Calculated properties

Task: estimate the HSE06 on r2SCAN geometries result for W_Si at the C core of the 90° Shockley partial dislocation in SiC (F-43m, No. 216) (Burgers vector 1/6⟨112⟩, line along ⟨110⟩, glide plane (111), core structure: glide set, with the double-period reconstruction, one defect per 12.3 Å of line) (remark: the same calculation in r2SCAN missed its lab check in Si).
Answer: binding energy to the dislocation (positive = attractive) at a Fermi level 0.55 eV above the VBM 0.79 eV and binding energy to the dislocation (positive = attractive) at a Fermi level 2.23 eV above the VBM 2.16 eV